Computed values

Calculations on mercury zinc oxide (Hg2ZnO3) in Cmc2_1 with r²SCAN with spin-orbit coupling yield a r2SCAN+SOC band gap of 0.02 eV. With r²SCAN with spin-orbit coupling, we obtain for Zr2Si2Te4Se3 in P-1 a r2SCAN+SOC band gap of 0.00 eV.